Calculated properties

Calculations on tetragonal Sr2NbZrO6 (P4/mmm) with DFT (PBEsol) yield a density of states within about 0.2 eV of the Fermi level of 0.238 states/eV per atom.
With DFT (PBEsol), we obtain for monoclinic IrRhPd2 (C2/m) (ε_[001] = -2%, uniaxial) a density of states within about 0.2 eV of the Fermi level of 1.449 states/eV per atom, a mean Fermi velocity of 3.432 10⁵ m/s, an energy relative to the unstrained cell of 5.844 meV/atom and a uniaxial stress, positive in tension of -6.690 GPa.
With revPBE, we obtain for cubic MoNi2Al (Fm-3m) a density of states within about 0.2 eV of the Fermi level of 0.868 states/eV per atom and a mean Fermi velocity of 3.076 10⁵ m/s.
Calculations on trigonal Mg3Li2Au (P-3m1) with LAK yield a density of states within about 0.2 eV of the Fermi level of 0.310 states/eV per atom.
Calculations on rhombohedral TaSi4C5 (R3m) with GFN1-xTB (tight binding) yield a density of states within about 0.2 eV of the Fermi level of 0.321 states/eV per atom, a shear modulus (Hill average) of 97.86 GPa, a Young's modulus (Hill average) of 249.6 GPa, an elastic constant C11 of 348.4 GPa, an elastic constant C12 of 117.8 GPa and an elastic constant C13 of 90.08 GPa.
With DFT (PBEsol), we obtain for Co (I4/mmm) a density of states within about 0.2 eV of the Fermi level of 1.354 states/eV per atom, a mean Fermi velocity of 3.354 10⁵ m/s, a spin polarisation near the Fermi level of -78.63 % and a largest spin moment on one atom of 1.800 μB. Measurements on Co (P63/mmc) find an ordered moment of 1.72 μB (for Co, 0 K, neutron diffraction).
Calculations on PtPdFe2 (Pmmm) with WC yield a density of states within about 0.2 eV of the Fermi level of 0.680 states/eV per atom, a mean Fermi velocity of 4.276 10⁵ m/s, a spin polarisation near the Fermi level of -48.44 % and a largest spin moment on one atom of 2.982 μB.
With r2SCAN meta-GGA, we obtain for a two-dimensional structure of NbSSe a density of states within about 0.2 eV of the Fermi level of 0.922 states/eV per atom.
With DFT (PBE), we obtain for tetragonal KSbO2S (P4mm) (remark: doubtful) a density of states within about 0.2 eV of the Fermi level of 0.295 states/eV per atom.
With DFT-LDA, we obtain for orthorhombic ZrTi2Si2Ge (Cmmm) a density of states within about 0.2 eV of the Fermi level of 0.579 states/eV per atom.
Calculations on Ti4CN (I-4m2) (-1% uniaxial strain along [100]) with DFT-LDA yield a density of states within about 0.2 eV of the Fermi level of 0.513 states/eV per atom, an energy relative to the unstrained cell of 1.586 meV/atom and a uniaxial stress, positive in tension of -4.188 GPa.
With DFT (PBE), we obtain for trigonal TiCrSe2 (P-3m1) a density of states within about 0.2 eV of the Fermi level of 0.564 states/eV per atom, a mean Fermi velocity of 2.788 10⁵ m/s and a spin polarisation near the Fermi level of 1.40 %.
With WC, we obtain for cubic PbTaO3 (Pm-3m) a density of states within about 0.2 eV of the Fermi level of 0.435 states/eV per atom.
With PBE+U, we obtain for hexagonal GdFe5 (P6/mmm) a density of states within about 0.2 eV of the Fermi level of 0.902 states/eV per atom and a spin polarisation near the Fermi level of 4.27 %.
Calculations on hexagonal LaFe3Si2 (P6/mmm) (in the LaRu3Si2 lattice) with DFT (PBE) yield a density of states within about 0.2 eV of the Fermi level of 1.041 states/eV per atom, a spin polarisation near the Fermi level of -45.02 % and a largest spin moment on one atom of 1.455 μB.
Calculations on tetragonal Cd2SSe (P4/mmm) (under 6 GPa) with DFT-LDA yield a density of states within about 0.2 eV of the Fermi level of 0.154 states/eV per atom and a mean Fermi velocity of 4.146 10⁵ m/s.
Calculations on monoclinic Fe3CoNi2 (C2/m) with DFT (PBEsol) yield a density of states within about 0.2 eV of the Fermi level of 0.907 states/eV per atom, a spin polarisation near the Fermi level of -55.68 % and a largest spin moment on one atom of 2.606 μB.
Calculations on Nb (Im-3m) (+1.5% biaxial strain in the (001) plane) with DFT (PBEsol) yield a density of states within about 0.2 eV of the Fermi level of 1.494 states/eV per atom, a mean Fermi velocity of 5.579 10⁵ m/s, an energy relative to the unstrained cell of 5.962 meV/atom and a mean in-plane stress, positive in tension of 3.185 GPa.
With DFT (PBEsol), we obtain for WIn2B2 (Imm2) a density of states within about 0.2 eV of the Fermi level of 0.324 states/eV per atom.
Calculations on hexagonal MoCu3 (P-6m2) with r2SCAN meta-GGA yield a density of states within about 0.2 eV of the Fermi level of 0.610 states/eV per atom and a mean Fermi velocity of 5.326 10⁵ m/s.
With rSCAN, we obtain for trigonal MoPt2Ni2Si4 (P3m1) a density of states within about 0.2 eV of the Fermi level of 0.625 states/eV per atom.
Calculations on Ni3ZnN (Pm-3m) with rSCAN yield a density of states within about 0.2 eV of the Fermi level of 0.613 states/eV per atom.
Calculations on CsCl-type SiRu (-1.6% biaxial strain parallel to (001)) with DFT (PBEsol) yield a density of states within about 0.2 eV of the Fermi level of 0.111 states/eV per atom, an energy relative to the unstrained cell of 12.16 meV/atom and a mean in-plane stress, positive in tension of -10.16 GPa.
Calculations on a sheet of TiTe2 with AM05 yield a density of states within about 0.2 eV of the Fermi level of 0.482 states/eV per atom.